GW (G0W0@LDA) gives tetragonal zirconium dioxide a calculated E_g^dir of 5.865 eV. When ZrO2 (tetragonal, P42/nmc) is measured, the smallest direct gap is 5.87 eV (film, nanostructure, 5 nm layers in Al2O3 nanolaminate, Al2O3 absorption subtracted, optical transmission and reflection).
rVV10 predicts that Ge2Ga2O5 (P-3m1) has a calculated E_g^dir of 0.800 eV.
rev-vdW-DF2 predicts that HfPtS₄ (P2/m, #10) (biaxially strained by -3.6% in the (100) plane) has a calculated E_g^dir of 0.746 eV.
HSE06@PBE predicts that zirconium orthosilicate (P4̄2₁m, #113) has a calculated E_g^dir of 4.755 eV.
r2SCAN gives HgMg₂S₆Zn₃ (P3m1, #156) a calculated E_g^dir of 1.478 eV.
HSE06 gives AlInSb₂ (P3m1, #156) (at the lattice parameters of GaAlSb₂) a calculated E_g^dir of 1.328 eV.
HSE06@PBE predicts that GeN₄SnZn₂ (Pc, #7) has a calculated E_g^dir of 1.883 eV.
r2SCAN predicts that a nanosheet of Mo₂SSe₃ (uniaxial strain of +2% parallel to the shortest primitive vector) has a calculated E_g^dir of 1.514 eV.
r²SCAN+rVV10 gives Se₄TiZr (P4̄m2, #115) a calculated E_g^dir of 0.340 eV.
PBE gives C₃O₈Ti (C2/m, #12) (remark: doubtful) a calculated E_g^dir of 0.167 eV.
HSE06@PBE gives orthorhombic zinc silicon nitride (Pna2₁, #33) (+2% (010) biaxial strain, out-of-plane dimension fixed) a calculated E_g^dir of 4.585 eV.
PBE0 predicts that La₂NbO₈Ta (P2, #3) (+1% strain along the [001] axis, no transverse cell relaxation) has a calculated E_g^dir of 6.037 eV.
HSEsol gives O₉Pb₃Ti₂Zr (P4mm, #99) a calculated E_g^dir of 3.301 eV.
HSEsol gives InMg₂O₆V (Cc, #9) (biaxially strained by +3% in the (001) plane) a calculated E_g^dir of 3.237 eV.
GW (G0W0@PBE) gives rocksalt sodium bromide (Fm3̄m, #225) a calculated E_g^dir of 6.428 eV. Experimentally, it has a band gap of 7.5 eV (rock-salt, approximate).
LDA predicts that tetragonal zinc phosphide (biaxially strained by +1% in the (001) plane) has a calculated E_g^dir of 0.225 eV. When unstrained Zn3P2 (tetragonal, P42/nmc) is measured, the band gap is 1.5 eV (direct).